Calculated properties

orthorhombic Pa2KS5 (Immm, No. 71); r2SCAN+rVV10; computed electronic band gap: 0.00 eV
monoclinic CrY2LiO6 (P21/c, No. 14); HSE06; computed electronic band gap: 2.07 eV
rhombohedral Am2BrF4 (R-3m, No. 166); HSE06; computed electronic band gap: 0.00 eV
trigonal YCaIO6 (P-31c, No. 163); HSE06; computed electronic band gap: 4.67 eV
orthorhombic InFeF5 (Immm, No. 71); HSE06; computed electronic band gap: 3.12 eV
monoclinic EuKAsO4 (P21/m, No. 11); HSE06; computed electronic band gap: 1.95 eV
rhombohedral CrLa6O12 (R-3, No. 148); HSE06; computed electronic band gap: 2.05 eV
triclinic C7H7Cl2CuNO (P-1, No. 2); HSE06; computed electronic band gap: 3.12 eV
Cs2MnI5 (P4/mmm); HSE06; computed electronic band gap: 0.00 eV
rhombohedral ordered Cs0.25K0.75Au (R-3m, No. 166); HSE06 (remark: HSE06's gap comes out well under the semilocal one, so its electrons may have settled in another state); computed electronic band gap: 0.00 eV
Ag5PtCl12 (P-1); HSE06; computed electronic band gap: 1.14 eV
monoclinic AuRb5H4 (C2/m, No. 12); HSE06; computed electronic band gap: 3.19 eV
tetragonal Pr4K5Si4O16F (I-4, No. 82); r2SCAN (remark: 4f levels left out); computed electronic band gap: 5.82 eV
tetragonal NiCo2Si2 (P4/mbm, No. 127); r2SCAN; computed electronic band gap: 0.00 eV
monoclinic Mg2Na3SbSe6 (C2/m, No. 12); r2SCAN; computed electronic band gap: 0.68 eV
CoCu14In (Amm2); r2SCAN; computed electronic band gap: 0.00 eV